Simulation summary

With hybrid DFT (HSE06), we obtain for Cu2LaSi2 (space group I4/mmm) (remark: not checked against measurements) a ballistic conductance per unit area across the (001) plane of 0.504 ×10¹⁵ S/m², a ballistic conductance per unit area across the (100) plane of 0.482 ×10¹⁵ S/m², a ballistic conductance per unit area across the (110) plane of 0.454 ×10¹⁵ S/m², a ballistic conductance per unit area across the (101) plane of 0.489 ×10¹⁵ S/m², a ballistic conductance per unit area across the (111) plane of 0.465 ×10¹⁵ S/m² and a ⟨G/A⟩ in the ballistic limit, averaged over all plane normals of 0.492 ×10¹⁵ S/m².
With DFT (r2SCAN), we obtain for Nb5B6 (space group Cmmm) (with the a axis shorter than b) (remark: not checked against measurements) a ballistic conductance per unit area across the (111) plane of 0.584 ×10¹⁵ S/m² and a ⟨G/A⟩ in the ballistic limit, averaged over all plane normals of 0.596 ×10¹⁵ S/m².
With RPBE, we obtain for LiRh3 (space group Imm2) (remark: not checked against measurements) a ballistic conductance per unit area across the (001) plane of 0.997 ×10¹⁵ S/m², a ballistic conductance per unit area across the (100) plane of 1.34 ×10¹⁵ S/m², a ballistic conductance per unit area across the (010) plane of 0.785 ×10¹⁵ S/m², a ballistic conductance per unit area across the (110) plane of 1.32 ×10¹⁵ S/m², a ballistic conductance per unit area across the (101) plane of 1.27 ×10¹⁵ S/m² and a ballistic conductance per unit area across the (011) plane of 0.990 ×10¹⁵ S/m².
With TASK, we obtain for InAu2Lu2 (space group P4/mbm) (remark: not checked against measurements; the lattice has imaginary phonons at 295 K in one or more functionals) a ballistic conductance per unit area across the (001) plane of 0.657 ×10¹⁵ S/m², a ballistic conductance per unit area across the (100) plane of 0.335 ×10¹⁵ S/m², a ballistic conductance per unit area across the (110) plane of 0.319 ×10¹⁵ S/m², a ballistic conductance per unit area across the (101) plane of 0.639 ×10¹⁵ S/m², a ballistic conductance per unit area across the (111) plane of 0.619 ×10¹⁵ S/m² and a ⟨G/A⟩ in the ballistic limit, averaged over all plane normals of 0.493 ×10¹⁵ S/m².
Calculations on Pd2Lu7Te2 (space group Imm2) (r2SCAN structure, axes a < c < b) with DFT (r2SCAN) yield a ballistic conductance per unit area across the (111) plane of 0.415 ×10¹⁵ S/m².